Within r²SCAN, Cd and Pd on each other's sites in EuPdCd [Pnma] (charge: 0) is found to have an E_f (close antisite pair) of 0.97 eV.